Relaxed structures from a DFT study of these cases, among others:
- the reaction HBr(g) → HBr(surface, split or whole) on initially bare rutile SnO2(110), after adsorbing 0.8 HBr per nm²
- the reaction HBr(g) → HBr(surface, split or whole) on initially bare rutile SnO2(110), after adsorbing 1.6 HBr per nm²
- the removal of one surface atom as H2O(g) on initially bare rutile SnO2(110), after adsorbing 1.6 HBr per nm²
- the reaction HBr(g) → HBr(surface, split or whole) on initially bare rutile SnO2(110), after adsorbing 2.3 HBr per nm²
- the removal of one surface atom as H2O(g) on initially bare rutile SnO2(110), after adsorbing 2.3 HBr per nm²
- the reaction HBr(g) → HBr(surface, split or whole) on initially bare rutile SnO2(110), after adsorbing 3.1 HBr per nm²
- the removal of one surface atom as SnBr4(g) on initially bare rutile SnO2(110), after adsorbing 3.1 HBr per nm²
- the removal of one surface atom as H2O(g) on initially bare rutile SnO2(110), after adsorbing 3.1 HBr per nm²

They can include metastable forms and reference structures, such as a clean host or a free molecule. Learned potentials proposed many of the starting structures, and made any amorphous part.

The surface at one coverage (BrHO96Sn48), relaxed in r2SCAN+rVV10 with the first 72 atoms held:
146
Lattice="11.7086 0 0 4.0184 10.9974 0 0 0 32" pbc="T T F"
O 7.163 0.916 2
O 9.784 2.749 2
O 12.405 4.582 2
O 3.318 6.415 2
O 5.939 8.248 2
O 8.56 10.081 2
Sn 5.852 0 3.164
Sn 8.473 1.833 3.164
Sn 11.095 3.666 3.164
Sn 13.716 5.498 3.164
Sn 4.628 7.331 3.164
Sn 7.25 9.164 3.164
O 9.682 0.104 3.285
O 4.644 1.728 3.286
O 12.303 1.937 3.285
O 7.265 3.561 3.286
O 3.216 3.77 3.285
O 9.886 5.394 3.286
O 5.837 5.603 3.285
O 12.507 7.226 3.286
O 8.458 7.436 3.285
O 3.42 9.059 3.286
O 11.079 9.269 3.285
O 6.041 10.892 3.286
Sn 11.706 0 3.57
Sn 2.619 1.833 3.57
Sn 5.24 3.666 3.57
Sn 7.861 5.498 3.57
Sn 10.482 7.331 3.57
Sn 13.104 9.164 3.57
O 7.163 0.916 4.616
O 9.784 2.749 4.616
O 12.405 4.582 4.616
O 3.318 6.415 4.616
O 5.939 8.248 4.616
O 8.56 10.08 4.616
O 11.706 0 5.556
O 2.619 1.833 5.556
O 5.24 3.666 5.556
O 7.861 5.499 5.556
O 10.482 7.332 5.556
O 13.103 9.165 5.556
Sn 7.163 0.916 6.634
Sn 9.784 2.749 6.634
Sn 12.405 4.582 6.634
Sn 3.317 6.415 6.634
Sn 5.939 8.248 6.634
Sn 8.56 10.081 6.634
O 9.226 0.756 6.745
O 5.099 1.077 6.744
O 11.847 2.589 6.745
O 7.72 2.91 6.744
O 2.76 4.421 6.745
O 10.341 4.743 6.744
O 5.381 6.254 6.745
O 12.962 6.576 6.744
O 8.002 8.087 6.745
O 3.875 8.409 6.744
O 10.623 9.92 6.745
O 6.496 10.242 6.744
Sn 1.308 0.916 6.898
Sn 3.929 2.749 6.898
Sn 6.551 4.582 6.898
Sn 9.172 6.415 6.898
Sn 11.793 8.248 6.898
Sn 14.414 10.081 6.898
O 11.706 0 8.166
O 2.619 1.833 8.166
O 5.24 3.666 8.166
O 7.861 5.498 8.166
O 10.482 7.331 8.166
O 13.104 9.164 8.166
O 7.156 0.921 8.714
O 9.816 2.756 8.725
O 12.413 4.571 8.748
O 3.3 6.387 8.726
O 5.936 8.256 8.714
O 8.555 10.088 8.72
Sn 8.481 1.837 9.965
Sn 4.621 7.326 9.965
Sn 7.249 9.161 9.986
Sn 9.874 10.996 9.986
O 9.639 0.157 10.126
O 7.309 3.507 10.115
Sn 11.112 3.678 10.054
O 9.922 5.343 10.15
Sn 13.698 5.486 10.054
O 5.801 5.661 10.126
O 12.542 7.176 10.149
O 8.416 7.494 10.133
O 3.455 9 10.114
O 11.039 9.328 10.133
O 4.68 1.67 10.153
Sn 2.622 1.828 10.248
O 12.276 1.983 10.184
Sn 5.252 3.669 10.225
O 3.182 3.811 10.183
O 6.082 10.839 10.153
Sn 15.718 10.988 10.225
Sn 7.864 5.499 10.251
Sn 10.482 7.332 10.252
Sn 13.102 9.162 10.25
O 7.159 0.924 11.325
O 9.757 2.733 11.316
O 3.342 6.434 11.317
O 5.933 8.254 11.325
O 8.559 10.082 11.328
O 12.401 4.588 11.424
O 5.315 3.651 12.235
O 4.004 10.921 12.235
O 2.658 1.776 12.307
O 7.842 5.514 12.268
O 10.454 7.372 12.265
O 13.096 9.188 12.268
Sn 7.157 0.919 13.31
Sn 9.78 2.737 13.298
Sn 3.331 6.414 13.298
Sn 5.938 8.254 13.31
Sn 8.571 10.065 13.308
O 11.801 2.578 13.441
O 2.787 4.461 13.441
Sn 12.403 4.586 13.521
O 10.331 4.662 13.509
O 13.042 6.558 13.509
O 9.183 0.802 13.594
Sn 1.245 0.88 13.595
O 5.109 1.024 13.614
Sn 3.986 2.795 13.596
O 7.751 2.847 13.616
O 5.353 6.311 13.595
O 7.953 8.147 13.614
O 3.924 8.358 13.616
O 10.584 9.987 13.614
O 6.542 10.214 13.614
Sn 6.571 4.594 13.732
Sn 9.181 6.399 13.71
Sn 11.805 8.234 13.71
Sn 14.396 10.066 13.732
O 0.011 0.009 14.86
O 2.608 1.848 14.884
O 5.227 3.657 14.86
O 7.863 5.516 14.896
O 10.495 7.314 14.868
O 13.087 9.168 14.896
H 2.197 2.435 15.549
Br 12.535 4.407 16.059

The surface at one coverage (Br2H2O96Sn48), relaxed in r2SCAN+rVV10 with the first 72 atoms held:
148
Lattice="11.7086 0 0 4.0184 10.9974 0 0 0 32" pbc="T T F"
O 7.163 0.916 2
O 9.784 2.749 2
O 12.405 4.582 2
O 3.318 6.415 2
O 5.939 8.248 2
O 8.56 10.081 2
Sn 5.852 0 3.164
Sn 8.473 1.833 3.164
Sn 11.095 3.666 3.164
Sn 13.716 5.498 3.164
Sn 4.628 7.331 3.164
Sn 7.25 9.164 3.164
O 9.682 0.104 3.285
O 4.644 1.728 3.286
O 12.303 1.937 3.285
O 7.265 3.561 3.286
O 3.216 3.77 3.285
O 9.886 5.394 3.286
O 5.837 5.603 3.285
O 12.507 7.226 3.286
O 8.458 7.436 3.285
O 3.42 9.059 3.286
O 11.079 9.269 3.285
O 6.041 10.892 3.286
Sn 11.706 0 3.57
Sn 2.619 1.833 3.57
Sn 5.24 3.666 3.57
Sn 7.861 5.498 3.57
Sn 10.482 7.331 3.57
Sn 13.104 9.164 3.57
O 7.163 0.916 4.616
O 9.784 2.749 4.616
O 12.405 4.582 4.616
O 3.318 6.415 4.616
O 5.939 8.248 4.616
O 8.56 10.08 4.616
O 11.706 0 5.556
O 2.619 1.833 5.556
O 5.24 3.666 5.556
O 7.861 5.499 5.556
O 10.482 7.332 5.556
O 13.103 9.165 5.556
Sn 7.163 0.916 6.634
Sn 9.784 2.749 6.634
Sn 12.405 4.582 6.634
Sn 3.317 6.415 6.634
Sn 5.939 8.248 6.634
Sn 8.56 10.081 6.634
O 9.226 0.756 6.745
O 5.099 1.077 6.744
O 11.847 2.589 6.745
O 7.72 2.91 6.744
O 2.76 4.421 6.745
O 10.341 4.743 6.744
O 5.381 6.254 6.745
O 12.962 6.576 6.744
O 8.002 8.087 6.745
O 3.875 8.409 6.744
O 10.623 9.92 6.745
O 6.496 10.242 6.744
Sn 1.308 0.916 6.898
Sn 3.929 2.749 6.898
Sn 6.551 4.582 6.898
Sn 9.172 6.415 6.898
Sn 11.793 8.248 6.898
Sn 14.414 10.081 6.898
O 11.706 0 8.166
O 2.619 1.833 8.166
O 5.24 3.666 8.166
O 7.861 5.498 8.166
O 10.482 7.331 8.166
O 13.104 9.164 8.166
O 7.131 0.903 8.72
O 9.807 2.774 8.72
O 12.402 4.587 8.749
O 3.287 6.402 8.72
O 5.962 8.273 8.72
O 8.556 10.086 8.75
Sn 8.472 1.834 9.942
Sn 4.627 7.333 9.942
O 9.642 0.162 10.088
O 7.303 3.506 10.109
Sn 11.108 3.68 10.053
Sn 13.698 5.491 10.053
O 5.796 5.661 10.088
O 3.458 9.005 10.109
Sn 7.263 9.179 10.054
Sn 9.852 10.989 10.053
O 4.672 1.681 10.179
O 12.27 1.99 10.163
Sn 5.245 3.675 10.225
O 3.177 3.82 10.163
O 9.92 5.351 10.179
Sn 7.851 5.497 10.225
O 12.536 7.18 10.179
Sn 10.479 7.337 10.25
O 8.425 7.489 10.163
Sn 13.109 9.174 10.225
O 11.041 9.318 10.163
O 6.075 10.85 10.179
Sn 15.714 10.996 10.225
Sn 2.615 1.838 10.25
O 7.196 0.926 11.31
O 9.762 2.721 11.309
O 3.351 6.425 11.31
O 5.918 8.22 11.31
O 12.409 4.577 11.424
O 8.564 10.075 11.425
O 5.277 3.725 12.234
O 7.793 5.485 12.234
O 13.141 9.223 12.235
O 15.657 10.982 12.234
O 2.601 1.859 12.308
O 10.464 7.358 12.307
Sn 7.17 0.92 13.291
Sn 9.778 2.744 13.291
Sn 3.325 6.419 13.291
Sn 5.933 8.242 13.291
O 5.155 1.084 13.447
O 10.315 4.693 13.445
O 13.018 6.583 13.448
O 6.47 10.191 13.448
O 11.793 2.599 13.515
O 2.769 4.477 13.518
Sn 12.397 4.592 13.513
O 7.948 8.098 13.518
O 10.632 9.975 13.517
Sn 8.552 10.092 13.515
O 9.188 0.811 13.628
Sn 1.243 0.877 13.585
Sn 3.989 2.797 13.585
O 7.756 2.859 13.591
O 5.343 6.309 13.628
Sn 9.107 6.376 13.585
Sn 11.852 8.296 13.585
O 3.911 8.358 13.592
Sn 6.551 4.582 13.746
Sn 14.414 10.081 13.746
O 0.03 0.005 14.873
O 2.615 1.838 14.86
O 5.227 3.635 14.873
O 7.895 5.501 14.873
O 10.48 7.335 14.861
O 13.089 9.135 14.873
H 2.977 1.321 15.6
H 10.848 6.807 15.59
Br 12.291 4.728 16.057
Br 8.458 10.231 16.057

The surface at one coverage (Br3H3O96Sn48), relaxed in r2SCAN+rVV10 with the first 72 atoms held:
150
Lattice="11.7086 0 0 4.0184 10.9974 0 0 0 32" pbc="T T F"
O 7.163 0.916 2
O 9.784 2.749 2
O 12.405 4.582 2
O 3.318 6.415 2
O 5.939 8.248 2
O 8.56 10.081 2
Sn 5.852 0 3.164
Sn 8.473 1.833 3.164
Sn 11.095 3.666 3.164
Sn 13.716 5.498 3.164
Sn 4.628 7.331 3.164
Sn 7.25 9.164 3.164
O 9.682 0.104 3.285
O 4.644 1.728 3.286
O 12.303 1.937 3.285
O 7.265 3.561 3.286
O 3.216 3.77 3.285
O 9.886 5.394 3.286
O 5.837 5.603 3.285
O 12.507 7.226 3.286
O 8.458 7.436 3.285
O 3.42 9.059 3.286
O 11.079 9.269 3.285
O 6.041 10.892 3.286
Sn 11.706 0 3.57
Sn 2.619 1.833 3.57
Sn 5.24 3.666 3.57
Sn 7.861 5.498 3.57
Sn 10.482 7.331 3.57
Sn 13.104 9.164 3.57
O 7.163 0.916 4.616
O 9.784 2.749 4.616
O 12.405 4.582 4.616
O 3.318 6.415 4.616
O 5.939 8.248 4.616
O 8.56 10.08 4.616
O 11.706 0 5.556
O 2.619 1.833 5.556
O 5.24 3.666 5.556
O 7.861 5.499 5.556
O 10.482 7.332 5.556
O 13.103 9.165 5.556
Sn 7.163 0.916 6.634
Sn 9.784 2.749 6.634
Sn 12.405 4.582 6.634
Sn 3.317 6.415 6.634
Sn 5.939 8.248 6.634
Sn 8.56 10.081 6.634
O 9.226 0.756 6.745
O 5.099 1.077 6.744
O 11.847 2.589 6.745
O 7.72 2.91 6.744
O 2.76 4.421 6.745
O 10.341 4.743 6.744
O 5.381 6.254 6.745
O 12.962 6.576 6.744
O 8.002 8.087 6.745
O 3.875 8.409 6.744
O 10.623 9.92 6.745
O 6.496 10.242 6.744
Sn 1.308 0.916 6.898
Sn 3.929 2.749 6.898
Sn 6.551 4.582 6.898
Sn 9.172 6.415 6.898
Sn 11.793 8.248 6.898
Sn 14.414 10.081 6.898
O 11.706 0 8.166
O 2.619 1.833 8.166
O 5.24 3.666 8.166
O 7.861 5.498 8.166
O 10.482 7.331 8.166
O 13.104 9.164 8.166
O 7.162 0.917 8.739
O 9.773 2.765 8.734
O 12.404 4.583 8.739
O 3.306 6.431 8.734
O 5.938 8.249 8.739
O 8.549 10.097 8.734
Sn 5.862 0.013 10.033
Sn 8.457 1.828 10.033
Sn 11.104 3.679 10.033
Sn 13.7 5.494 10.033
Sn 4.638 7.345 10.033
Sn 7.234 9.16 10.033
O 9.65 0.162 10.136
O 12.26 1.987 10.136
O 3.184 3.827 10.136
O 5.794 5.653 10.136
O 8.426 7.493 10.136
O 11.036 9.319 10.136
Sn 11.701 0.008 10.244
O 4.682 1.689 10.163
Sn 2.614 1.839 10.204
O 7.288 3.512 10.163
Sn 5.235 3.674 10.244
O 9.924 5.355 10.163
Sn 7.857 5.505 10.204
O 12.53 7.177 10.163
Sn 10.477 7.339 10.244
O 3.458 9.021 10.163
Sn 13.099 9.171 10.204
O 6.064 10.843 10.163
O 9.786 2.745 11.308
O 3.32 6.411 11.308
O 8.563 10.077 11.308
O 7.174 0.901 11.421
O 12.416 4.566 11.421
O 5.95 8.232 11.421
O 2.582 1.886 12.203
O 7.824 5.552 12.203
O 13.067 9.218 12.203
O 11.689 0.025 12.3
O 5.223 3.691 12.3
O 10.465 7.356 12.3
Sn 9.761 2.782 13.281
Sn 3.295 6.448 13.281
Sn 8.537 10.114 13.281
Sn 7.165 0.913 13.52
O 5.079 1.054 13.458
O 11.763 2.593 13.55
O 7.748 2.921 13.459
Sn 12.407 4.579 13.52
O 10.321 4.72 13.458
O 5.296 6.258 13.55
O 12.991 6.587 13.459
Sn 5.941 8.245 13.52
O 3.855 8.386 13.458
O 10.539 9.924 13.55
O 6.525 10.252 13.459
O 9.252 0.837 13.55
Sn 1.332 0.96 13.6
Sn 3.88 2.742 13.6
O 2.786 4.503 13.55
Sn 6.575 4.626 13.6
Sn 9.122 6.408 13.6
O 8.028 8.169 13.55
Sn 11.817 8.292 13.6
Sn 14.365 10.074 13.6
O 2.599 1.862 14.824
O 7.841 5.528 14.824
O 13.083 9.194 14.824
O 5.252 3.65 14.907
O 10.494 7.315 14.907
O 4.028 10.981 14.907
H 5.677 3.042 15.546
H 10.919 6.707 15.546
H 4.453 10.373 15.546
Br 7.043 1.083 16.065
Br 12.285 4.748 16.065
Br 5.819 8.414 16.065

The surface at one coverage (Br4H4O96Sn48), relaxed in r2SCAN+rVV10 with the first 72 atoms held:
152
Lattice="11.7086 0 0 4.0184 10.9974 0 0 0 32" pbc="T T F"
O 7.163 0.916 2
O 9.784 2.749 2
O 12.405 4.582 2
O 3.318 6.415 2
O 5.939 8.248 2
O 8.56 10.081 2
Sn 5.852 0 3.164
Sn 8.473 1.833 3.164
Sn 11.095 3.666 3.164
Sn 13.716 5.498 3.164
Sn 4.628 7.331 3.164
Sn 7.25 9.164 3.164
O 9.682 0.104 3.285
O 4.644 1.728 3.286
O 12.303 1.937 3.285
O 7.265 3.561 3.286
O 3.216 3.77 3.285
O 9.886 5.394 3.286
O 5.837 5.603 3.285
O 12.507 7.226 3.286
O 8.458 7.436 3.285
O 3.42 9.059 3.286
O 11.079 9.269 3.285
O 6.041 10.892 3.286
Sn 11.706 0 3.57
Sn 2.619 1.833 3.57
Sn 5.24 3.666 3.57
Sn 7.861 5.498 3.57
Sn 10.482 7.331 3.57
Sn 13.104 9.164 3.57
O 7.163 0.916 4.616
O 9.784 2.749 4.616
O 12.405 4.582 4.616
O 3.318 6.415 4.616
O 5.939 8.248 4.616
O 8.56 10.08 4.616
O 11.706 0 5.556
O 2.619 1.833 5.556
O 5.24 3.666 5.556
O 7.861 5.499 5.556
O 10.482 7.332 5.556
O 13.103 9.165 5.556
Sn 7.163 0.916 6.634
Sn 9.784 2.749 6.634
Sn 12.405 4.582 6.634
Sn 3.317 6.415 6.634
Sn 5.939 8.248 6.634
Sn 8.56 10.081 6.634
O 9.226 0.756 6.745
O 5.099 1.077 6.744
O 11.847 2.589 6.745
O 7.72 2.91 6.744
O 2.76 4.421 6.745
O 10.341 4.743 6.744
O 5.381 6.254 6.745
O 12.962 6.576 6.744
O 8.002 8.087 6.745
O 3.875 8.409 6.744
O 10.623 9.92 6.745
O 6.496 10.242 6.744
Sn 1.308 0.916 6.898
Sn 3.929 2.749 6.898
Sn 6.551 4.582 6.898
Sn 9.172 6.415 6.898
Sn 11.793 8.248 6.898
Sn 14.414 10.081 6.898
O 11.706 0 8.166
O 2.619 1.833 8.166
O 5.24 3.666 8.166
O 7.861 5.498 8.166
O 10.482 7.331 8.166
O 13.104 9.164 8.166
O 12.397 4.593 8.722
O 8.552 10.092 8.722
O 7.181 0.945 8.755
O 9.75 2.742 8.754
O 3.336 6.444 8.755
O 5.905 8.24 8.754
Sn 5.866 0.017 10.013
Sn 11.073 3.658 10.013
Sn 2.021 5.516 10.013
Sn 7.228 9.157 10.013
O 4.679 1.687 10.149
Sn 8.47 1.838 10.117
O 12.259 1.987 10.111
O 3.184 3.829 10.111
O 9.912 5.347 10.149
O 12.542 7.186 10.149
Sn 4.625 7.336 10.117
O 8.414 7.485 10.111
O 11.048 9.328 10.111
O 6.067 10.845 10.149
Sn 11.707 0.012 10.225
O 9.649 0.151 10.184
Sn 2.612 1.842 10.196
O 7.289 3.526 10.215
Sn 5.228 3.67 10.225
Sn 7.862 5.511 10.225
O 5.804 5.649 10.184
Sn 10.476 7.341 10.196
O 3.444 9.024 10.215
Sn 13.092 9.169 10.225
O 12.421 4.559 11.287
O 8.576 10.058 11.287
O 7.157 0.894 11.42
O 9.807 2.747 11.42
O 3.312 6.393 11.42
O 5.962 8.245 11.42
O 2.581 1.887 12.189
O 10.445 7.385 12.189
O 11.712 0.074 12.273
O 5.168 3.686 12.273
O 7.867 5.573 12.273
O 13.032 9.184 12.273
Sn 12.4 4.589 13.263
Sn 8.555 10.088 13.263
O 5.063 1.044 13.391
O 7.712 2.922 13.424
O 10.384 4.766 13.391
O 12.926 6.543 13.391
O 3.867 8.42 13.424
O 6.539 10.264 13.391
O 9.216 0.771 13.536
Sn 7.14 0.925 13.503
O 11.856 2.645 13.522
Sn 9.783 2.774 13.503
O 2.704 4.433 13.521
Sn 6.541 4.596 13.495
O 5.37 6.27 13.536
Sn 3.295 6.424 13.503
O 8.011 8.144 13.521
Sn 5.938 8.273 13.503
O 10.568 9.931 13.521
Sn 14.404 10.095 13.495
Sn 1.36 0.968 13.597
Sn 3.863 2.719 13.597
Sn 9.223 6.467 13.597
Sn 11.727 8.217 13.597
O 2.639 1.805 14.847
O 10.502 7.303 14.847
O 5.255 3.665 14.867
O 7.857 5.484 14.867
O 13.119 9.164 14.867
O 15.72 10.983 14.867
H 5.665 3.05 15.511
H 8.294 4.889 15.511
H 13.528 8.549 15.511
H 4.449 10.387 15.511
Br 6.822 0.984 16.044
Br 9.836 3.092 16.044
Br 2.977 6.483 16.044
Br 5.99 8.591 16.044

The surface at one coverage (Br4H4O96Sn48), relaxed in r2SCAN+rVV10 with the first 72 atoms held:
152
Lattice="11.7086 0 0 4.0184 10.9974 0 0 0 32" pbc="T T F"
O 7.163 0.916 2
O 9.784 2.749 2
O 12.405 4.582 2
O 3.318 6.415 2
O 5.939 8.248 2
O 8.56 10.081 2
Sn 5.852 0 3.164
Sn 8.473 1.833 3.164
Sn 11.095 3.666 3.164
Sn 13.716 5.498 3.164
Sn 4.628 7.331 3.164
Sn 7.25 9.164 3.164
O 9.682 0.104 3.285
O 4.644 1.728 3.286
O 12.303 1.937 3.285
O 7.265 3.561 3.286
O 3.216 3.77 3.285
O 9.886 5.394 3.286
O 5.837 5.603 3.285
O 12.507 7.226 3.286
O 8.458 7.436 3.285
O 3.42 9.059 3.286
O 11.079 9.269 3.285
O 6.041 10.892 3.286
Sn 11.706 0 3.57
Sn 2.619 1.833 3.57
Sn 5.24 3.666 3.57
Sn 7.861 5.498 3.57
Sn 10.482 7.331 3.57
Sn 13.104 9.164 3.57
O 7.163 0.916 4.616
O 9.784 2.749 4.616
O 12.405 4.582 4.616
O 3.318 6.415 4.616
O 5.939 8.248 4.616
O 8.56 10.08 4.616
O 11.706 0 5.556
O 2.619 1.833 5.556
O 5.24 3.666 5.556
O 7.861 5.499 5.556
O 10.482 7.332 5.556
O 13.103 9.165 5.556
Sn 7.163 0.916 6.634
Sn 9.784 2.749 6.634
Sn 12.405 4.582 6.634
Sn 3.317 6.415 6.634
Sn 5.939 8.248 6.634
Sn 8.56 10.081 6.634
O 9.226 0.756 6.745
O 5.099 1.077 6.744
O 11.847 2.589 6.745
O 7.72 2.91 6.744
O 2.76 4.421 6.745
O 10.341 4.743 6.744
O 5.381 6.254 6.745
O 12.962 6.576 6.744
O 8.002 8.087 6.745
O 3.875 8.409 6.744
O 10.623 9.92 6.745
O 6.496 10.242 6.744
Sn 1.308 0.916 6.898
Sn 3.929 2.749 6.898
Sn 6.551 4.582 6.898
Sn 9.172 6.415 6.898
Sn 11.793 8.248 6.898
Sn 14.414 10.081 6.898
O 11.706 0 8.166
O 2.619 1.833 8.166
O 5.24 3.666 8.166
O 7.861 5.498 8.166
O 10.482 7.331 8.166
O 13.104 9.164 8.166
O 7.162 0.917 8.721
O 3.317 6.416 8.721
O 9.811 2.767 8.754
O 12.377 4.565 8.754
O 5.966 8.266 8.754
O 8.533 10.064 8.754
Sn 8.489 1.848 10.012
Sn 13.699 5.484 10.013
Sn 4.644 7.347 10.012
Sn 9.854 10.983 10.013
O 9.65 0.159 10.13
O 4.675 1.674 10.131
O 7.304 3.518 10.128
Sn 11.094 3.666 10.119
O 3.176 3.813 10.128
O 5.805 5.658 10.13
O 12.538 7.173 10.131
O 3.459 9.017 10.128
Sn 7.249 9.165 10.119
O 11.04 9.312 10.128
Sn 2.627 1.834 10.225
O 12.276 1.98 10.201
Sn 5.24 3.666 10.197
O 9.912 5.352 10.201
Sn 7.853 5.497 10.225
Sn 10.491 7.333 10.225
O 8.431 7.479 10.201
Sn 13.103 9.165 10.197
O 6.067 10.851 10.201
Sn 15.716 10.996 10.225
O 7.163 0.917 11.287
O 3.318 6.415 11.287
O 9.768 2.74 11.42
O 12.421 4.592 11.42
O 5.923 8.239 11.42
O 8.575 10.091 11.42
O 5.24 3.666 12.191
O 13.103 9.165 12.191
O 2.668 1.85 12.273
O 7.812 5.482 12.273
O 10.531 7.349 12.273
O 15.675 10.98 12.273
Sn 7.162 0.917 13.265
Sn 3.317 6.415 13.265
O 7.686 2.867 13.42
O 2.793 4.465 13.421
O 3.841 8.366 13.42
O 10.657 9.964 13.421
O 9.179 0.76 13.496
Sn 1.308 0.917 13.49
O 5.146 1.074 13.495
O 11.83 2.578 13.476
Sn 9.765 2.754 13.505
Sn 12.424 4.579 13.505
O 10.358 4.754 13.475
O 5.334 6.259 13.496
Sn 9.172 6.416 13.49
O 13.01 6.572 13.495
O 7.985 8.077 13.476
Sn 5.92 8.252 13.505
Sn 8.579 10.077 13.505
O 6.513 10.253 13.475
Sn 3.992 2.787 13.6
Sn 6.488 4.546 13.601
Sn 11.855 8.285 13.6
Sn 14.352 10.044 13.6
O 0.018 0 14.868
O 2.599 1.833 14.868
O 5.24 3.666 14.851
O 7.882 5.498 14.868
O 10.462 7.332 14.868
O 13.104 9.165 14.851
H 2.185 2.436 15.518
H 8.296 4.894 15.517
H 10.049 7.935 15.518
H 4.451 10.392 15.517
Br 9.47 2.796 16.047
Br 12.718 4.537 16.046
Br 5.624 8.294 16.046
Br 8.872 10.035 16.047

The surface at one coverage (Br6H6O96Sn48, net moment 0.4 μB), relaxed in r2SCAN+rVV10 with the first 72 atoms held:
156
Lattice="11.7086 0 0 4.0184 10.9974 0 0 0 32" pbc="T T F"
O 7.163 0.916 2
O 9.784 2.749 2
O 12.405 4.582 2
O 3.318 6.415 2
O 5.939 8.248 2
O 8.56 10.081 2
Sn 5.852 0 3.164
Sn 8.473 1.833 3.164
Sn 11.095 3.666 3.164
Sn 13.716 5.498 3.164
Sn 4.628 7.331 3.164
Sn 7.25 9.164 3.164
O 9.682 0.104 3.285
O 4.644 1.728 3.286
O 12.303 1.937 3.285
O 7.265 3.561 3.286
O 3.216 3.77 3.285
O 9.886 5.394 3.286
O 5.837 5.603 3.285
O 12.507 7.226 3.286
O 8.458 7.436 3.285
O 3.42 9.059 3.286
O 11.079 9.269 3.285
O 6.041 10.892 3.286
Sn 11.706 0 3.57
Sn 2.619 1.833 3.57
Sn 5.24 3.666 3.57
Sn 7.861 5.498 3.57
Sn 10.482 7.331 3.57
Sn 13.104 9.164 3.57
O 7.163 0.916 4.616
O 9.784 2.749 4.616
O 12.405 4.582 4.616
O 3.318 6.415 4.616
O 5.939 8.248 4.616
O 8.56 10.08 4.616
O 11.706 0 5.556
O 2.619 1.833 5.556
O 5.24 3.666 5.556
O 7.861 5.499 5.556
O 10.482 7.332 5.556
O 13.103 9.165 5.556
Sn 7.163 0.916 6.634
Sn 9.784 2.749 6.634
Sn 12.405 4.582 6.634
Sn 3.317 6.415 6.634
Sn 5.939 8.248 6.634
Sn 8.56 10.081 6.634
O 9.226 0.756 6.745
O 5.099 1.077 6.744
O 11.847 2.589 6.745
O 7.72 2.91 6.744
O 2.76 4.421 6.745
O 10.341 4.743 6.744
O 5.381 6.254 6.745
O 12.962 6.576 6.744
O 8.002 8.087 6.745
O 3.875 8.409 6.744
O 10.623 9.92 6.745
O 6.496 10.242 6.744
Sn 1.308 0.916 6.898
Sn 3.929 2.749 6.898
Sn 6.551 4.582 6.898
Sn 9.172 6.415 6.898
Sn 11.793 8.248 6.898
Sn 14.414 10.081 6.898
O 11.706 0 8.166
O 2.619 1.833 8.166
O 5.24 3.666 8.166
O 7.861 5.498 8.166
O 10.482 7.331 8.166
O 13.104 9.164 8.166
O 7.159 0.92 8.768
O 9.781 2.754 8.768
O 12.401 4.588 8.768
O 3.314 6.419 8.768
O 5.936 8.252 8.768
O 8.556 10.087 8.768
Sn 5.851 0.001 10.08
Sn 8.47 1.838 10.078
Sn 11.094 3.667 10.08
Sn 13.715 5.499 10.08
Sn 4.625 7.337 10.078
Sn 7.249 9.165 10.08
Sn 11.703 0.004 10.195
O 9.648 0.153 10.171
O 4.674 1.687 10.184
Sn 2.617 1.835 10.193
O 12.271 1.982 10.164
O 7.292 3.522 10.174
Sn 5.238 3.671 10.195
O 3.184 3.816 10.164
O 9.915 5.351 10.184
Sn 7.858 5.503 10.195
O 5.803 5.652 10.171
O 12.537 7.185 10.184
Sn 10.481 7.334 10.193
O 8.426 7.481 10.164
O 3.447 9.021 10.174
Sn 13.101 9.169 10.195
O 11.048 9.314 10.164
O 6.07 10.85 10.184
O 7.165 0.915 11.419
O 9.784 2.746 11.419
O 12.416 4.567 11.419
O 3.32 6.414 11.419
O 5.939 8.245 11.419
O 8.571 10.066 11.419
O 11.688 0.02 12.234
O 2.604 1.854 12.23
O 5.228 3.689 12.234
O 7.843 5.519 12.234
O 10.468 7.353 12.23
O 13.091 9.188 12.234
O 5.067 1.066 13.447
O 7.705 2.931 13.396
O 10.362 4.769 13.446
O 12.931 6.565 13.447
O 3.86 8.43 13.396
O 6.517 10.268 13.446
O 9.22 0.765 13.534
Sn 1.308 0.918 13.492
Sn 7.149 0.936 13.479
O 11.825 2.567 13.454
Sn 3.928 2.75 13.492
Sn 9.77 2.769 13.479
O 2.788 4.435 13.454
Sn 6.539 4.598 13.503
Sn 12.418 4.563 13.48
O 5.375 6.264 13.534
Sn 3.304 6.434 13.479
Sn 9.171 6.417 13.492
O 7.98 8.066 13.454
Sn 11.792 8.249 13.492
Sn 5.925 8.268 13.479
O 10.652 9.934 13.454
Sn 8.573 10.062 13.48
Sn 14.403 10.097 13.503
O 2.624 1.826 14.857
O 5.239 3.658 14.862
O 7.869 5.497 14.862
O 10.487 7.325 14.857
O 13.102 9.156 14.862
O 4.024 10.996 14.862
H 2.173 2.47 15.454
H 5.686 3.008 15.454
H 8.326 4.854 15.454
H 10.037 7.969 15.454
H 13.549 8.507 15.454
H 4.481 10.353 15.454
Br 6.954 1.17 16.042
Br 9.618 3.032 16.042
Br 12.623 4.271 16.046
Br 3.109 6.668 16.042
Br 5.772 8.531 16.042
Br 8.778 9.769 16.046
